DFT results

Compound, System, Method, Remark, Result
amorphous carbon-doped silicon oxide (SiCOH) with a methyl/Si molar ratio of unity (represented by Si22C22O33H66), "reaction Si-CH3 + CH3OH → Si-OCH3 + CH4 of one molecule with one Si-CH3 bond, at the bond with the lowest TS energy found", PBE0-D3(BJ) on r²SCAN+rVV10 geometries, "barely checked against measurements; the glass is a bond-switching model; probably about 0.2 eV too low, to judge by coupled cluster on molecules", energy barrier relative to the most stable pre-reaction complex at the bond 1.86 eV
β-Si3N4(0001) with NH2 at 6.0 × 10¹⁴ cm⁻² and NH at 6.0 × 10¹⁴ cm⁻², "reaction N-H* + ZnMe2 → N-ZnMe* + CH4 (first ligand exchange), 1.50 nm² supercell", RPBE//r²SCAN+rVV10, r2SCAN+rVV10 missed its lab check on barriers, "activation energy from the adsorbed state 1.43 eV; TS energy relative to isolated reactants 1.64 eV; ΔE‡_rev (adsorbed products → TS) 1.91 eV; overall Ea (max. rise from any state to a later state, incl. desorption) 1.64 eV"
"Ge(100)-(2×1), with one F on each dimer atom", "etch step F2(g) → F (on a further Ge and a further Ge) + F (on the site's neighbour Ge), with the surface's Ge-Ge parted (the first reaction of F2 near the Ge-Ge back bond of (*Ge)2(*GeF)GeF), 1.28 nm² cell", RPBE//r²SCAN+rVV10, r2SCAN+rVV10 missed its lab check on barriers; another bond may react more easily, "activation energy from the adsorbed state 0.07 eV; TS energy relative to isolated reactants 0.25 eV; activation energy of the reverse reaction 4.30 eV; overall reaction barrier, taken as the greatest climb from any state to one after it 0.25 eV"
clean Si(001)-2×1, "reaction PH2C(CH3)3(g) → PHC(CH3)3* + H* (dissociative adsorption) at facing atoms of two dimer rows (bare Si and bare Si), 2.36 nm² cell", r²SCAN+rVV10, "this method missed its lab check on barriers; a state with two lone dangling bonds may have a lower, spin-polarized form", activation energy from the adsorbed state 0.54 eV; ETS relative to separated reactants -1.28 eV; reverse reaction barrier 1.00 eV
otherwise clean (10-10)-oriented InN surface, "reaction OH* + H* → O* + H2(g) (elimination from an adsorbed fragment; the group's H leaves with the other site's H) at two bonded surface atoms (In-OH and N-H), 1.61 nm² surface cell", RPBE//r²SCAN+rVV10, not checked against measurements; a spin crossing wasn't calculated; the surface rearranged as it relaxed, "Ea,fwd, largest local-minimum-to-saddle rise 4.86 eV"
"hydrogenated amorphous silicon carbonitride (a-SiCN:H, 21 at.% H, Si46N32C26H28 cell)", "reaction Si-C + H2 → Si-H + H-C of one molecule with one Si-C bond, at the bond with the lowest TS energy found", r²SCAN+rVV10, "barely checked against measurements; the glass is a bond-switching model; this glass's gap and easiest reactions may be those of defects; probably about 0.2 eV too low, to judge by coupled cluster on molecules", energy barrier relative to the most stable pre-reaction complex at the bond 1.32 eV
"hydroxylated monoclinic HfO2(-111), with 2.3 terminal OH, 2.3 bridging OH and 2.3 H2O per nm²", "reaction O-H* + BCl3 → O-BCl2* + HCl (first ligand exchange), 1.31 nm² cell", HSE06-D3(BJ)//r²SCAN+rVV10, r2SCAN+rVV10 missed its lab check on barriers; a lower path may exist; other bonds change too, activation energy from the adsorbed state 1.24 eV; TS energy relative to isolated reactants -1.09 eV
F-covered amorphous SiO2 (4.1 F atoms/nm²), "etch step (*O)2SiF2 + CF3(g) → (*O)SiF2(CF3) + *O• (CF3• breaking the Si-O back bond, from the Si side; once the site has reacted with 1 HF), Si site, starting bonds (Å): F 1.56, F 1.57, O 1.60, O 1.60, cell 1.45 nm²", HSE06-D3(BJ)//r²SCAN+rVV10, "this method missed its lab check on barriers; one patch of a glass that a learned potential made; one site of one small amorphous model; semilocal DFT tends to lower or remove radicals' barriers; the surface is metastable, as it has a lower form", "activation energy from the adsorbed state 2.75 eV; transition state energy with respect to the separated reactants 2.58 eV; Ea,rev 0.25 eV; overall activation barrier (maximum energy increase from any state to a subsequent one) 2.75 eV"
(-111)-oriented β-ZrF4 surface, "ligand transfer F* + SnCl4 → Cl* + SnFCl3, which hands Cl to a top Zr atom (originally bonded to 6 F), 1.80 nm² surface cell", ωB97M-V//r²SCAN+rVV10, r2SCAN+rVV10 missed its lab check on barriers; a lower path may exist; the saddle may be that of another motion, "activation energy from the adsorbed state 0.65 eV; transition state energy with respect to the separated reactants 0.07 eV; barrier for the reverse step, starting from the adsorbed products 0.34 eV; overall activation barrier including product desorption (maximum energy increase from any state to a subsequent one) 1.23 eV"
clean Si(001)-(2×1) surface with Ge as the topmost atomic layer, "reaction Si (second layer) + Ge (top layer) → Si (top layer) + Ge (second layer) (direct exchange between the top two layers; the two bonded atoms swap places directly, with no adatom or vacancy to help), 2.36 nm² surface cell", rev-vdW-DF2//r²SCAN+rVV10, not checked against measurements, "Ea,fwd, largest local-minimum-to-saddle rise 1.45 eV; backward barrier, largest climb from a minimum to a saddle 1.07 eV"
otherwise clean InSb(110), "reaction Cl* + H* → HCl(g) (recombinative desorption) at two top atoms that face each other across a trough (In-Cl and Sb-H), 1.80 nm² cell", r²SCAN+rVV10, this method missed its lab check on barriers, energy barrier 0.42 eV; ΔE‡_rev (adsorbed products) 0.10 eV; effective energy barrier including the desorption step (largest climb from any state to any later state) 0.79 eV
clean RuAl(110), "etch step CF4(g) → CF3 (on 2 Ru) + F (on 1 Al and 1 Ru) (CF4 breaking its C-F bond), 1.00 nm² surface cell", rev-vdW-DF2//r²SCAN+rVV10, not checked against measurements; its electronic state is in doubt; r2SCAN+rVV10's magnetism here may be an artefact, "activation energy from the adsorbed state 1.37 eV; transition state energy with respect to the separated reactants 1.23 eV; Ea,rev 2.42 eV; overall activation barrier (maximum energy increase from any state to a subsequent one) 1.37 eV"
"amorphous Si2N2O surface with 1.7 NH2/nm², 3.4 OH/nm² and 3.4 NH/nm²", "etch step (*N)(*O)2Si(NH2) + HF(g) + HF(g) → (*N)(*O)SiF(NH2) + *OH + HF(g) (HF breaking the Si-O back bond, with a second HF as the proton's relay), at the silicon atom that originally has 1.63 and 1.64 Å Si-O bonds and 1.71 and 1.72 Å Si-N bonds, losing the 1.63 Å bond, 1.18 nm² per cell", RPBE//r²SCAN+rVV10, "r2SCAN+rVV10 missed its lab check on barriers; a higher saddle may lie on the way; its edge-sharing tetrahedra may be unusually reactive; one patch of a glass that a learned potential made; one site of one small amorphous model; the surface is metastable, as it has a lower form", activation energy from the adsorbed state 1.44 eV; TS energy relative to isolated reactants 0.43 eV; ΔE‡_rev (adsorbed products → TS) 0.68 eV
otherwise clean (110)-oriented AlSb surface, "reaction H2(g) + CH3* → H* + CH4(g) (exchange with a surface group; the molecule's H atom bonds to the surface group's C atom, and the rest of the molecule stays on the surface) at a surface Al atom, adjacent Sb-H group, surface supercell of 1.61 nm²", RPBE//r²SCAN+rVV10, not checked against measurements, activation energy from the adsorbed state 1.36 eV; ETS relative to separated reactants 1.41 eV; ΔE‡_rev (adsorbed products) 1.41 eV; effective energy barrier including the desorption step (largest climb from any state to any later state) 1.41 eV
"hydroxylated α-Al2O3(0001), with 15.3 bridging OH per nm²", "reaction O-AlH2(NEtMe2)* + H2O → O-AlH(OH)(NEtMe2)* + H2 (co-reactant's ligand exchange; following O-H* + AlH3(NEtMe2) → O-AlH2(NEtMe2)* + H2; the grafted Al is bonded to one O and one OH of the surface), 1.37 nm² cell", RPBE//r²SCAN+rVV10, r2SCAN+rVV10 missed its lab check on barriers; other bonds change too, activation energy from the adsorbed state 0.57 eV; ETS relative to separated reactants 0.41 eV; ΔE‡_rev (adsorbed products) 1.21 eV
clean (110) surface of GaAs, "reaction PH3(g) → PH2* + H* (dissociative adsorption; PH2 goes to the Ga atom and H to the As atom) at two top atoms that face each other across a trough (bare Ga and bare As), 1.35 nm² surface cell", RPBE//r²SCAN+rVV10, r2SCAN+rVV10 missed its lab check on barriers, activation energy from the adsorbed state 0.66 eV; ETS relative to separated reactants 0.48 eV; reverse reaction barrier 0.17 eV